Compound, Space group, System, Method, Remark, Result
La2Ta2O7Cl2, C2/m, -, "the study of doping limits (r2SCAN, against HSE06's band edges)", -, n-type doping limit below the conduction band minimum -0.40 eV; E_pin(p-type) − E_VBM 1.24 eV
BaCu₁₀P₄, C2/m, interstitial oxygen atom (Oᵢ), PBEsol, -, O binding energy (one added atom) 1.85 eV; ΔV on adding one O atom 12.2 Å3; change in total magnetization of the cell upon insertion of one O atom 0.00 μ_B
NaNi4As3, P4/mmm, -, r2SCAN, -, volume 14.8 Å3/atom
AlSiCN, P3m1, -, HSE06, -, "calculated smallest direct band-gap energy Eg,dir 5.38 eV"
Fe9Co7, Pm-3m, interstitial Ga, r2SCAN, with the framework broken, Ga binding energy (one added atom) -5.94 eV
copper thiocyanate, P6₃mc, substitutional tin on the sulfur site (SnS), "r2SCAN, against HSE06's band edges", -, donor ionization energy 2.35 eV; acceptor ionisation energy (EA − EV) 1.99 eV; distance of the deepest charge transition level from the closer band edge 1.21 eV
CuAsTe, C2/m, -, r2SCAN+rVV10, -, G-modulus 12 GPa; Young's modulus 33 GPa
ErPdSi, Pmmn, (021) surface, RPBE, -, ΔE_H (RPBE) -0.49 eV; ΔE_S (RPBE) -2.376 eV; RPBE adsorption energy difference E_ads(H) − E_ads(S) 1.89 eV
Cu₂Mo₃Se₄, P1̄, -, r2SCAN, -, G-modulus 25 GPa; Young's modulus 65 GPa
Ti₈Sb, I4/mmm, -, r2SCAN, -, G-modulus 46 GPa; Young's modulus 122 GPa
Zr₂O, P3̄1m, -, r2SCAN, -, bulk modulus K 170 GPa
Mg₂RuGa, P6₃/mmc, -, r2SCAN, -, formation energy -0.21 eV per atom